Within DD-PBE0, amorphous indium zinc oxide (1:2 In:Zn) with one O replaced by F (remark: a learned potential made the glass; not checked against measurements; a lower hop is often missed; one hop doesn't show how mobile it is) is found to have a σ_site of the lowest single-jump barrier for F migration, charge +1 of 0.70 eV.
Within HSE06 (relaxed in HSE06), missing oxygen atom in amorphous In-Sn-Zn oxide with In, Sn and Zn in the atomic ratio 4:1:1 (remark: a learned potential made the glass; not checked against measurements) is found to have a standard deviation across sites of the minimum activation energy for a single vacancy jump, in the +2 charge state of 0.35 eV.
Within DFT-HSE06, V_O in amorphous In-Hf-O (In:Hf = 5:1 at. ratio) (remark: a learned potential made the glass; not checked against measurements) is found to have a standard deviation across sites of the minimum activation energy for a single vacancy jump, in the +2 charge state of 0.31 eV.